Y<sub>3</sub>Rh<sub>2</sub>Sn (space group P4/mmm) by r²SCAN -> reflectance (λ = 450 nm) 46 %, reflectance (λ = 550 nm) 51 %, reflectance (λ = 633 nm) 48 %, reflectance (λ = 650 nm) 48 %